formula & system & method & remark & result \\
\hline
Ru(cyclo[C(CHCH3)CHCHCHCH])(EtCp) adsorbed on Ru/Si-terminated CsCl-type RuSi(110) & - & rev-vdW-DF2 & this method missed its lab check & formation energy E$_f$ with respect to solid ruthenium and gaseous CH$_4$ and H$_2$ 13.70 eV \\
iridium vacancy on the (111) face of fcc iridium & in a larger supercell of 150 lattice sites, no surface reconstruction & r²SCAN & not checked against measurements & formation energy relative to the bulk 1.82 eV \\
CH$_2$C(CH$_2$)C(CH$_2$)CH$_2$ surface species on a RuAl(100) slab with aluminum termination & - & optB88-vdW//rev-vdW-DF2 & the same calculation in rev-vdW-DF2 missed its lab check & formation energy relative to CH$_4$(g) and H$_2$(g) 4.17 eV \\
CH3CHCH adsorbed on Mo(321) & - & rev-vdW-DF2 & this method missed its lab check; some starts fell apart, so it may be short-lived & formation energy relative to CH$_4$(g) and H$_2$(g) 1.35 eV \\
cyclo-CH$_2$CH$_2$CHCHCH adsorbed on Co(0001) & - & optB88-vdW//rev-vdW-DF2 & the same calculation in rev-vdW-DF2 missed its lab check & formation energy relative to CH$_4$(g) and H$_2$(g) 4.20 eV \\
N on O's site in amorphous InGaZnO4 of low density (5.24 g/cm³) & at an O site originally bonded to Zn at 2.02 Å, Zn at 2.04 Å, In at 2.22 Å, In at 2.23 Å, Fermi level at the conduction band minimum, against ½N2 and ½O2 & HISS & a learned potential made the glass; not checked against measurements, and a related check on crystals missed; one site in one model; includes a lasting rearrangement of the glass & defect formation energy, q = +1 6.52 eV \\
BC on the mixed aluminum/rhodium-terminated RhAl (110) surface & - & RPBE//rev-vdW-DF2 & the same calculation in rev-vdW-DF2 missed its lab check & energy of formation from BH$_3$(g), CH$_4$(g) and H$_2$(g) 2.13 eV \\
atomic Si adsorbed on Co/Si-terminated CoSi(100) precovered with 14.1 Si per nm² & in-plane cell area 1.56 nm² & rev-vdW-DF2 & this method missed its lab check on clean surfaces; an adsorbed state may be short-lived & formation energy relative to SiH$_4$(g) and H$_2$(g) 0.00 eV \\
interstitial H at the interfaces of SiO$_2$ with both polar surfaces of 4H-SiC & 2.0 Å into the amorphous SiO2 from interface 2, the C face, (000-1), of 4H-SiC against SiO2, bonded to 1 O at charge +1, bonded to 1 C at charge -1, Fermi level at the VBM of 4H-SiC, against H2 molecules & r²SCAN & one site in one model; the H stays a proton, with its electrons on the stack's own atoms; not checked against measurements & formation energy (q = 0) 0.50 eV \\
surface-bound Mo(NH)F$_3$ on (001)-oriented, Mo/N-terminated beta-phase Mo$_2$N & - & rev-vdW-DF2 & this method missed its lab check & formation energy referenced to solid Mo and gas-phase HF, NH$_3$ and H$_2$ -4.70 eV \\
Ti(NH$_2$)(HI)I$_3$ on the mixed nitrogen/titanium-terminated TiN (100) surface & - & RPBE//rev-vdW-DF2 & the same calculation in rev-vdW-DF2 missed its lab check; a pose with a barely broken bond is lower; some starts fell apart, so it may be short-lived & formation energy referenced to solid Ti and gas-phase HI, NH$_3$ and H$_2$ -4.42 eV \\
atomic N adsorbed on Mo/Si-terminated tetragonal MoSi2(110) & - & r²SCAN+rVV10//rev-vdW-DF2 & the same calculation in rev-vdW-DF2 missed its lab check & formation energy relative to NH$_3$(g) and H$_2$(g) -0.60 eV \\
F at an interstitial site in amorphous In-Ga oxide (In:Ga = 1:2 at. ratio) & at a site where it rests at charge -1 as a fluoride ion, with F bonded to Ga at 1.87 Å, Fermi level at the conduction band minimum, against ½F2 & HSE06 (relaxed in HSE06) & a learned potential made the glass; not checked against measurements; one site in one model & defect formation energy, q = -1 -3.17 eV \\
Al$_2$O$_3$/GaN(0001) interface with a nearby nitrogen vacancy & 6.1 Å into the GaN from interface 2, the N face, (000-1), of GaN against Al2O3, at a site bonded to 4 Ga, Fermi level at the VBM of GaN, against N2 molecules & r²SCAN & one site in one model; not checked against measurements & formation energy (q = +2) 1.85 eV; formation energy (q = +1) 1.81 eV; formation energy (q = 0) 4.19 eV; formation energy (q = -1) 6.73 eV \\
one Cl atom replacing one O atom in amorphous In-Ga-Zn oxide (In:Ga:Zn atomic ratio 10:1:1) & at an O site originally bonded to In at 2.08 Å, Zn at 2.09 Å, In at 2.11 Å, In at 2.52 Å, Fermi level at the conduction band minimum, against ½Cl2 and ½O2 & DD-PBE0 & a learned potential made the glass; not checked against measurements; one site in one model; may include the glass's own relaxation; includes a lasting rearrangement of the glass & defect formation energy, q = -1 3.54 eV \\
AlBrI$_3$ surface species on an Al$_3$Ti(110) slab with aluminum termination & - & optB88-vdW//rev-vdW-DF2 & the same calculation in rev-vdW-DF2 missed its lab check & formation energy referenced to solid Al and gas-phase HBr, HI and H$_2$ -6.15 eV \\